Within AM05, a neutral strontium-site vacancy (V_Sr) (next to 5 Pd and 3 Si) in Sr3Pd3Si (space group No. 2) (28-atom cell, from the pure elements) (remark: doubtful: it includes the strain energy of another functional's geometry) is found to have a ΔEf of 2.58 eV.
Within DFT-PBEsol, a substitutional lanthanum impurity at the scandium site (La_Sc) in lutetium scandate (space group No. 194) (1 in 6) is found to have a calculated largest eigenvalue gap in the neighborhood of the Fermi level of 2.930 eV and a calculated HOMO-LUMO gap of 2.930 eV.
Within DFT-PBEsol, a Hf4NbN4(001) slab (space group No. 87) (4.5 Å film) is found to have a workfunction of 2.84 eV.
Within DFT-PBEsol, TiRh2 (space group Pnma) is found to have a heat of formation of -0.73 eV/atom.
Within DFT-PBEsol, a MgPtIn(110) slab (space group No. 216) (11.1 Å film) is found to have a workfunction of 4.09 eV.
ordered Ta0.375Nb0.625 (space group No. 123) was studied in DFT-HSE06 (remark: doubtful: it includes the strain energy of another functional's geometry), where its heat of formation equals 0.00 eV/atom.
an Y2Sb(100) slab (space group No. 139) (6.6 Å film) was studied in r2SCAN+D3(BJ)-ATM+SOC, where its density of states N(E) averaged over approximately EF ± 0.2 eV equals 1.150 states/eV per atom.
Within DFT-HSE06, a LiRuO3(001) slab (space group No. 62) (5.0 Å film) is found to have a calculated band gap Eg of 0.00 eV.